Calculated properties

When the reaction O-H* + Si(nBu)(OH)3 → O-Si(nBu)(OH)2* + H2O (Si(nBu)(OH)3 = butyltrihydroxysilane) on a-SiO₂ with a surface OH coverage of 4.1 per nm² (supercell area of 1.45 nm²) is calculated with r2SCAN+rVV10 (remark: not checked against measurements; one patch of a glass that a learned potential made; the slab has a lower form), the reaction energy (from the separated reactants to the adsorbed products) is -1.51 eV, the reaction energy (from the separated reactants to the separated products) is -0.87 eV, the reaction energy (from the separated reactants to the separated products, with the surface annealed) is -1.05 eV and the desorption energy of the gaseous product is 0.64 eV.

We ran HSE06 on r2SCAN geometries on an In atom (bonded to 5 O at 2.08 to 2.21 Å) in amorphous phase of InGaZnO₄ (3 K/ps quench) (defect-free quenched configuration #7) (remark: such values missed their lab check, which had only other elements; a learned potential made the glass) and found that its quadrupole coupling C_Q of ¹¹⁵In is -146 MHz.